- Zr2Nb3CrN6 (space group #156), spins ferromagnetic: r²SCAN magnetization M 0.21 μB/atom
- TbPtC2 (space group Amm2), +2% uniaxial strain along [100], other dimensions held: r²SCAN (remark: doubtful: the cells may be in different spin or electronic states, so their differences needn't come from the stated change) magnetization M 1.46 μB/atom
- CoV (space group #221): LAK magnetization M 0.99 μB/atom
- MnIrO4 (space group #10), +2% biaxial strain in the (100) plane, other dimensions held: r2SCAN+rVV10 (remark: doubtful) magnetization M 0.33 μB/atom